With DFT-HSE06, we obtain for MgIn2SeS3 (No. 1) (remark: doubtful: it includes the strain energy of another functional's geometry) an energy of mixing from MgIn2Se4 and MgIn2S4 in the I-4 structure of 1.705 meV/atom.